First-principles data

- anatase TiO2(001) surface hydroxylated with 4.7 singly coordinated (terminal) OH per nm², reaction O-H* + Si2Cl6 → O-Si(SiCl3)Cl2* + HCl (first ligand exchange; SiCl3 = trichlorosilyl), in-plane supercell area 1.28 nm²: r2SCAN+rVV10 (remark: other bonds change too; the saddle may be that of another motion) ΔZPE(Ea) from an intermediate state 0.00 eV, difference in zero-point energy between the transition state and the separated reactants 0.01 eV
- β-Si3N4(0001) with 6.0 NH2 and 6.0 NH per nm², reaction N-Si(SiCl3)(NH2)2* + NH3 → N-Si(NH2)3* + SiHCl3 (co-reactant's ligand exchange; following N-H* + Si2Cl6 → N-Si(SiCl3)Cl2* + HCl and then N-Si(SiCl3)Cl2* + NH3 → N-Si(SiCl3)Cl(NH2)* + HCl and then N-Si(SiCl3)Cl(NH2)* + NH3 → N-Si(SiCl3)(NH2)2* + HCl; the grafted Si is bonded to one NH of the surface; SiCl3 = trichlorosilyl), 1.50 nm² cell: r2SCAN+rVV10 ΔZPE (adsorbed reactants → transition state) 0.07 eV, zero-point vibrational energy (ZPVE) correction to the transition state energy with respect to the isolated reactants 0.14 eV, change in zero-point energy upon adsorption, before any reaction 0.07 eV, reaction zero-point energy change ΔZPE (infinitely separated reactants to infinitely separated products) 0.02 eV